- Zr2Co2Zn (C2/m, #12): DFT (r2SCAN) density of states within about 0.4 eV of the Fermi level 0.848 states/eV per atom
- Ti3PtC2 (P63/mmc), neutral Pt vacancy, 48-atom cell: DFT (PBEsol) density of states within about 0.4 eV of the Fermi level 0.559 states/eV per atom
- ZrFeCo4 (F-43m, #216), neutral iron on the cobalt site, 24-atom supercell: r²SCAN+rVV10 density of states within about 0.4 eV of the Fermi level 0.894 states/eV per atom, spin polarisation near the Fermi level -56.76 %, net spin moment of the cell 35.2 μB, largest spin moment on one atom 3.091 μB
- La2RhPtZn4 (Amm2): DFT (r2SCAN) density of states within about 0.4 eV of the Fermi level 0.443 states/eV per atom
- CrPd6Sn (P4/mmm, #123), neutral missing palladium atom (next to 8 Pd and 4 Sn), 32-atom supercell: DFT-LDA density of states within about 0.4 eV of the Fermi level 0.958 states/eV per atom, spin polarisation near the Fermi level 47.18 %, net spin moment of the cell 11.66 μB, largest spin moment on one atom 2.892 μB
- ZrIrGa5 (P4/mmm, #123): optB88-vdW density of states within about 0.4 eV of the Fermi level 0.381 states/eV per atom
- Co3Si (P6_3/mmc, #194), cadmium replacing cobalt, substituted fraction x = 1/18: DFT (r2SCAN) density of states within about 0.4 eV of the Fermi level 1.096 states/eV per atom
- MgRuNiAl (F-43m, #216), neutral magnesium on the nickel site, 32-atom supercell: hybrid DFT (HSE06) density of states within about 0.4 eV of the Fermi level 0.254 states/eV per atom
- Zr4WZn3 (P4/mmm, #123), aluminum replacing zinc (next to 1 W, 5 Zn and 8 Zr), substituted fraction x = 1/12: optPBE-vdW density of states within about 0.4 eV of the Fermi level 0.696 states/eV per atom
- Cu3Sn (P6_3/mmc, #194), tantalum replacing tin, substituted fraction x = 1/6: DFT (r2SCAN) density of states within about 0.4 eV of the Fermi level 0.304 states/eV per atom
- Sc3InO2 (Pmmn, #59), cadmium replacing indium, substituted fraction x = 1/4: MGGAC density of states within about 0.4 eV of the Fermi level 0.269 states/eV per atom
- AuAsTe (P-1, #2): DFT-LDA density of states within about 0.4 eV of the Fermi level 0.365 states/eV per atom
- Ag3Te (Pm-3m, #221), lead replacing silver, substituted fraction x = 1/24: hybrid DFT (HSE06) density of states within about 0.4 eV of the Fermi level 0.172 states/eV per atom
- Co2PtNi2Al5 (P4mm), neutral Al vacancy (next to 8 Co), 40-atom cell: DFT (PBEsol) density of states within about 0.4 eV of the Fermi level 0.445 states/eV per atom
- TiW2NbSe8 (P-6m2, #187): GFN1-xTB (tight binding) (remark: doubtful: it relaxed to a cell whose proportions differ from the given one's by over 8%) density of states within about 0.4 eV of the Fermi level 0.549 states/eV per atom
- 1T-zirconium ditelluride, hafnium replacing zirconium, substituted fraction x = 1/9: rev-vdW-DF2 density of states within about 0.4 eV of the Fermi level 0.342 states/eV per atom
- CaYRh2 (P4/mmm, #123), neutral missing rhodium atom, 32-atom supercell: EV93 density of states within about 0.4 eV of the Fermi level 0.428 states/eV per atom
- Zr6Ti12O (R-3m, #166): optB88-vdW density of states within about 0.4 eV of the Fermi level 1.254 states/eV per atom
- Mg2TiSn (P4/mmm, #123): r²SCAN+SOC density of states within about 0.4 eV of the Fermi level 0.590 states/eV per atom
- Sc2Se (P6_3/mmc, #194), sulfur replacing selenium, substituted fraction x = 1/8: DFT (PBEsol) density of states within about 0.4 eV of the Fermi level 1.286 states/eV per atom
- La2NiCu3Si4 (P-4m2, #115), iron replacing copper (site 1 of 3), substituted fraction x = 1/9: DFT (PBEsol) density of states within about 0.4 eV of the Fermi level 0.437 states/eV per atom, spin polarisation near the Fermi level -0.59 %, net spin moment of the cell 0.753 μB, largest spin moment on one atom 0.736 μB
- BaLaTe2 (P63/mmc): hybrid DFT (HSE06) density of states within about 0.4 eV of the Fermi level 0.397 states/eV per atom
- GaIn3N3As (Pm, #6): r²SCAN+rVV10 density of states within about 0.4 eV of the Fermi level 0.080 states/eV per atom
- Nb5Se4 (I4/m, #87), platinum replacing niobium (12-fold site), 20% Pt-doped: DFT (PBEsol) density of states within about 0.4 eV of the Fermi level 0.555 states/eV per atom
- CaCo5Zn7 (C2, #5), neutral zinc on the cobalt site (next to 4 Co and 6 Zn), 26-atom supercell: DFT (PBEsol) density of states within about 0.4 eV of the Fermi level 0.696 states/eV per atom, spin polarisation near the Fermi level -38.24 %, net spin moment of the cell 8.822 μB, largest spin moment on one atom 1.360 μB
- CrFe2Al (P4/mmm, #123): DFT (r2SCAN) (remark: doubtful: the cells may be in different spin or electronic states, so their differences needn't come from the stated change) density of states within about 0.4 eV of the Fermi level 0.702 states/eV per atom, spin polarisation near the Fermi level 78.15 %, largest spin moment on one atom 1.451 μB
- TiTaAlC (P-6m2, #187): r²SCAN+SOC density of states within about 0.4 eV of the Fermi level 0.320 states/eV per atom
- Ti6C2NO3 (C2/m, #12), neutral missing titanium atom (site 2 of 2), 36-atom supercell: DFT-LDA density of states within about 0.4 eV of the Fermi level 0.393 states/eV per atom
- MoIr3 (P6_3/mmc, #194), nickel replacing iridium, substituted fraction x = 1/18: DFT (r2SCAN) density of states within about 0.4 eV of the Fermi level 0.644 states/eV per atom
- TaSiGe (P3_112, #151): mBEEF density of states within about 0.4 eV of the Fermi level 0.301 states/eV per atom, energy of mixing from TaSi2 and TaGe2 in the P6422 structure 26.88 meV/atom
- ordered CdS0.5Se0.5 (Pmmn, #59), neutral selenium on the sulfur site, 32-atom supercell: DFT (PBEsol) density of states within about 0.4 eV of the Fermi level 0.280 states/eV per atom
- Zr3IrRhAuZn3 (P3): hybrid DFT (HSE06) density of states within about 0.4 eV of the Fermi level 0.494 states/eV per atom